Simulation summary

cubic LiCu3 intermetallic (space group Pm-3m, cubic) by GGA-PBEsol => bulk modulus B0 109 GPa